First-principles data

formula	space group	case	theory	remark	εs	experiment
CaGa2SiN4	I-42m	under 6 GPa	r2SCAN	-	11.1	-
MgCd5S4Se2	Cm	-	r2SCAN	-	8.7	-
RbKCdO2	I4mm	-	PBEsol	-	7.4	-
YInSc2Ga2N6	Cm	-	r2SCAN	-	26.1	-
Mg3Hf2TiIr3Ga3	Imm2	(001) in-plane biaxial strain of +2.4%	r2SCAN	-	35.5	-
LaBiInS4Cl	Cm	-	PBEsol	-	30.1	-
Ca2TlIO6	R3	-	r2SCAN+D3(BJ)	-	11.0	-
CsMgAgTe2	I-4m2	-	PBEsol	-	10.7	-
Rb2HfBr4I2	C2/m	uniaxially strained by +1.2% along [010]	r2SCAN	-	7.3	-
Li2GeSe2Te	Imm2	(001) in-plane biaxial strain of +3%	r2SCAN	doubtful	8.6	-
GaAl2As2P	Cm	-	PBEsol	-	12.2	-
indium monosulfide (InS)	Pnnm	(100) in-plane biaxial strain of +0.5%	PBEsol	-	19.3	-
15R-ZnS	R3m	+1.6% biaxial strain in the (0001) plane, other dimensions held	r2SCAN	-	8.8	unstrained ZnS (sphalerite, F-43m): static permittivity 8.3 (mineral)
BaAs2B2O7	R32	-	r2SCAN	-	10.5	-
cesium hafnium chloride (Cs2HfCl6)	Fm-3m	-	SG4	-	7.4	-
ZnCdInPN4	Pc	-	r2SCAN	doubtful	11.3	-
LaNaOSe	P4/nmm	-	PBEsol	-	18.2	-
beta-tellurium trioxide	-	uniaxially strained by +1% along [0001]	PBEsol	-	14.9	-
BaCd2F6	Immm	-	r2SCAN	-	9.5	-
SrPtO3	P6322	-	r2SCAN	-	9.2	-
TaBiO5	C2/c	on the lattice of VBiO5	PBEsol	doubtful	10.5	-
Na2CdSnBr6	R3	-	PBEsol	-	14.0	-
Na3MoO3F3	R3	-4.5% biaxial strain in the (0001) plane	PBEsol	-	5.9	-
Be2Zn2TeSe3	Pm	-	PBEsol	-	9.4	-